DFT results

| compound | symmetry | system | theory | remark | result |
|---|---|---|---|---|---|
| reaction Ti(cyclo[CCHCHCHCHCH])* → Ti* + cyclo[CCHCHCHCHCH]* on Si-terminated C49-TiSi2(021) (axes a < c < b) | - | - | harmonic transition-state theory on r2SCAN+rVV10//rev-vdW-DF2 | the same calculation in rev-vdW-DF2 missed its lab check on barriers | lg(k_fwd/s⁻¹) at 200 °C -9.3; lg(k_fwd/s⁻¹) at 300 °C -5.4; lg(k_fwd/s⁻¹) at 400 °C -2.6; log10 k_b (s⁻¹ per site, unit coverages) at 300 °C 1.9 |
| monoclinic hafnium dioxide | - | substitutional cadmium impurity at the hafnium site (Cd_Hf), chemical potentials referenced to the elemental phases | rev-vdW-DF2 with HSE06 band edges | not checked against measurements | formation energy (E_F = E_g/2) 7.82 eV; equilibrium charge state for a mid-gap Fermi level -2 e |
| silicon–barium neutral-atom pair in isolation | - | most stable electronic state found within the spin-unrestricted approach | scalar-relativistic r2SCAN | - | ⟨S**2⟩ at r = 0.25 Å 6.00; ⟨S**2⟩ at r = 0.3 Å 6.00; ⟨S**2⟩ at r = 0.35 Å 2.19; ⟨S**2⟩ at r = 0.4 Å 2.01; ⟨S**2⟩ at r = 0.45 Å 2.01; ⟨S**2⟩ at r = 0.5 Å 2.01 |
| cyclo[CH(CH2CH3)CH2CH2CH2CH2]* → cyclo[C(CH2CH3)CH2CH2CH2CH2]* + H* on the Al-terminated (100) surface of RuAl | - | - | optB88-vdW//rev-vdW-DF2 | the same calculation in rev-vdW-DF2 missed its lab check | activation barrier relative to the adsorbed reactant 1.69 eV; TS energy vs. gas-phase reactant 1.01 eV |
| fragmentation of the cyclic adsorbate CH(SiI2)CHCHCHCH into Cp and SiI2 adspecies on the silicon-terminated (112) facet of tetragonal MoSi2 | - | - | harmonic transition-state theory on r2SCAN+rVV10//rev-vdW-DF2 | the same calculation in rev-vdW-DF2 missed its lab check on barriers; the surface itself rearranges | lg(k_fwd/s⁻¹) at 200 °C 0.6; lg(k_fwd/s⁻¹) at 300 °C 2.9; lg(k_fwd/s⁻¹) at 400 °C 4.6 |
| a-In–Ga–Zn–O with cation ratio In:Ga:Zn = 2:3:1 | - | O atom (bonded to 2 In and 1 Zn; to 1 In, 1 Ga and 1 Zn without the defect; 2.45 Å from the defect) at an O vacancy holding two H (charge 0; as two H on metals; the missing O was bonded to 2 In, 1 Ga and 1 Zn; nearest metals In at 1.8 Å, Ga at 2.1 Å, Zn at 2.4 Å, In at 2.4 Å and In at 3.4 Å) | LAK on r2SCAN geometries | such values missed their lab check; a learned potential made the glass | C_Q (e²qQ/h) of ¹⁷O 4.26 MHz |
| glassy InGaZnO4 | - | Ga atom (bonded to 4 O; 3.60 Å from the defect) at an O vacancy holding two H (charge 0; as two H on metals; the missing O was bonded to 2 In, 1 Ga and 1 Zn; nearest metals In at 2.1 Å, Zn at 2.2 Å, Ga at 2.3 Å, In at 2.6 Å and Zn at 3.0 Å) | HSE06 on r2SCAN geometries | such values missed their lab check; a learned potential made the glass | C_Q (e²qQ/h) of ⁷¹Ga 7.6 MHz |
| a-SiO2 with a surface OH coverage of 4.1 per nm² | - | reaction [C2H3O2]* + WF6 → F* + [C2H3O2]WF5 at a full inhibitor layer of acetic acid (bound by AcOH + OH* → C2H3O2* + H2O; 3.4 per nm²), less one molecule per cell,, slab cell with a surface area of 1.45 nm² | r2SCAN+rVV10 | not checked against measurements; an unconfirmed saddle; one patch of a glass that a learned potential made; the slab has a lower form | E_TS − E(separated reactants) 0.17 eV; surface reaction barrier starting from the adsorbed state 0.57 eV |
| atomic F adsorbed on fluorinated rutile TiO2(110), with 5.2 terminal F and 5.2 bridging F per nm² | - | surface coverage 0.87 /nm² | r2SCAN+rVV10 | the surface is metastable, as it has a lower form; a bond of the surface opens | Bader net charge on the adsorbed molecule or its fragments -0.56 e; vacuum level shift upon adsorption -0.28 eV; size of the Hirshfeld-partitioned spin moment on the adsorbed species 0.00 μB |
| 4H-carborundum | - | fluorine–phosphorus complex (F_C–P_C), global-minimum configuration found for each charge state | DFT-HSE06 | not checked against measurements | relaxation volume in charge state +2 with the Fermi level at the valence band maximum 14.9 Å^3; Ω_rel for q = +2 with E_F at the conduction-band minimum 15.6 Å^3; strain derivative of the defect formation energy, dE_f/dε, for biaxial tension in the (001) plane, q = +2, E_F at the VBM -401 meV/%; strain sensitivity of the defect formation energy under [100] uniaxial tensile stress, signed minimum over orientations (q = +2, Fermi level at VBM) -250 meV/%; formation energy change per unit tensile strain under [100] uniaxial stress, highest value over orientations, q = +2, E_F at the valence band maximum -1 meV/% |
| Cu(111) (clean surface) | - | H2O adsorbed on a full inhibitor layer of ethanol (bound by EtOH → C2H5O* + ½ H2; 4.7 per nm²), slab cell with a surface area of 1.48 nm² | RPBE//r2SCAN+rVV10 | r2SCAN+rVV10 missed its lab check on layers' densities and losses; includes a rearrangement of the surface | non-dissociative adsorption energy (negative if bound) 0.13 eV |
| Ni (nickel) | Fm-3m, #225 | S atom adsorption on the (111) surface, unreconstructed vicinal (557) surface with A-type steps (close-packed, square microfacet), terrace width 12.0 Å, one S per 7.3 Å of step length, S in the hcp hollow site at the terrace center, bound to 3 terrace Ni atoms | DFT-PBEsol | not checked against measurements | relative energy ΔE with respect to the most favorable terrace site 0.09 eV |
| cluster of 4 Bi atoms on W(110) | - | best structure from the search, no reaction with the substrate | r2SCAN+rVV10 | this method missed its lab check; a larger cell may hold a lower, longer shape | E_b/n relative to isolated adatoms (positive = attractive) -0.11 eV; reaction energy for cluster(N) → cluster(N−1) + isolated adatom, all adsorbed -0.16 eV; average binding energy per atom of the supported cluster, free-atom reference (positive = bound) 4.33 eV; dissociation energy into adsorbed 2-atom and 2-atom clusters -0.20 eV |
| silicon–strontium neutral-atom pair in isolation | - | zero of energy at infinitely separated atoms, lowest electronic state obtained | scalar-relativistic Hartree-Fock | not checked against measurements | interaction energy ΔE_int at 0.2 Å 9982.4 eV; interaction energy ΔE_int at 0.25 Å 6165.4 eV; interaction energy ΔE_int at 0.3 Å 4014.5 eV; interaction energy ΔE_int at 0.35 Å 2755.5 eV; interaction energy ΔE_int at 0.4 Å 1982.2 eV; interaction energy ΔE_int at 0.45 Å 1473.2 eV |
| the aqueous cleavage of the Si-O bond of Si(OH)3-OCH3 (a cluster model of deposited SiO2) by water | - | 3 further explicit waters, in pure water, an alternative to the lowest path found, associative path | DLPNO-CCSD(T)/CBS//B3LYP-D4 plus ωB97M-V/SMD solvation | this method missed its lab check | effective activation Gibbs energy at 25 °C (maximum rise above the lowest preceding minimum, reactants included) 98.4 kJ/mol |
| Si | Fd-3m | interstitial C at the 30° Shockley partial, Burgers vector 1/6⟨112⟩, line along ⟨110⟩, glide plane (111), core structure: glide set, with its core atoms paired along the line, one defect per 15.4 Å of line | DFT-r2SCAN | not checked against measurements | +1/0 charge-state transition energy in the bulk crystal, away from the dislocation, referenced to the bulk valence band edge 0.12 eV; 0/-1 charge-state transition energy in the bulk crystal, away from the dislocation, referenced to the bulk valence band edge 0.69 eV |
| wet-etch step in which aqueous F⁻ breaks the Si-C bond of the SiC or SiCO model cluster Si(OH)3-CH2SiH3 | - | associative pathway, 3 additional explicit waters, etchant concentration 1 mol/L | LC-ωPBE-D3(BJ)/SMD//B3LYP-D4 | this method missed its lab check; the change with temperature is unreliable | log10 of the reaction rate per bond in 1/s from the Eyring equation at 80 °C with 1 M etchant -11.9 |
| Al3Sc | Pm-3m | free-standing 0.93 nm diameter [111] nanowire, 28 atoms per repeat, as Al21Sc7, 300 K, current along the wire | PBEsol on rescaled r2SCAN geometries | not checked against measurements; the k-mesh may miscount a channel; run without spin, though it may be magnetic | Sharvin conductance 2.34 G₀; area-normalized ballistic conductance 0.271 ×10¹⁵ S/m²; ballistic conductance per unit area relative to bulk 0.493; (σ/τ)/(σ/τ)_bulk at equal constant τ 0.141 |
| AlHI(ads) → AlH(ads) + I(ads) on Al-terminated θ-phase CuAl2(001) | - | - | RPBE//rev-vdW-DF2 | this method puts whole depositions too far uphill | surface reaction energy ΔE, each adsorbate in its own cell -0.03 eV |
| ethanol on the clean Ta(110) surface | - | coverage 0.81 per nm², reacted: split into C2H5O (on Ta) and H (on Ta), 1 O-H bond opened | rev-vdW-DF2 | the same calculation in r2SCAN+rVV10 missed its lab check; other products may be lower | reactive adsorption energy relative to the gas-phase molecule (negative = exothermic) -3.36 eV |
| intermetallic BaPt | P63/mmc, #194 | after r2SCAN structural relaxation | r2SCAN with spin–orbit coupling + Boltzmann transport with a constant relaxation time | the same calculation in r2SCAN missed its lab check on Hall coefficients for a constant mean free path; a component's sign depends on the scattering that is assumed | ordinary low-field Hall coefficient R_H for B ∥ a at 295 K (negative for electrons) 21.9 ×10⁻¹⁰ m³/C; low-field ordinary Hall coefficient R_H at 295 K for B ∥ c 9.46 ×10⁻¹⁰ m³/C; ordinary Hall coefficient R_0 in the weak-field limit at 295 K, averaged over directions (negative for electron-like carriers) 17.7 ×10⁻¹⁰ m³/C |
| MoCl4 + SiH2Cl2 → Mo(SiHCl2)Cl3 + HCl (silylation, gas phase) | - | - | ωB97X-D3(BJ) | - | length of the newly formed Mo–Si bond in the first product 2.44 angstrom; Mayer bond order (MBO) of the newly formed Mo–Si bond in the first product 1.02; charge on Mo in the first product from Hirshfeld population analysis 0.49 e; H-Cl distance (new bond, second product) 1.28 angstrom; H–Cl Mayer bond order in the second product (new bond) 0.99 |
| zinc blende AlN with Ge on 12.5% of the cation sites and compensating vacancies on 4.17% of the cation sites | - | stress-free, one quasi-random Al40Ge6N48 cell | DFT-PBEsol | not checked against measurements | total energy difference with respect to the wurtzite phase 46.3 meV per formula unit |
| the fourth transition state in the aqueous cleavage of the Si-O bond of SiF3-OSi(NH2)3 (a cluster model of silicon oxynitride) by water (helped by H3PO4) | - | 3 further explicit waters, etchant at 1 mol/L, associative path; at this point: H transfer | B3LYP-D4/C-PCM | - | Si–O(leaving group) distance 1.812 angstrom; unsigned wavenumber of the imaginary mode 250 cm⁻¹ |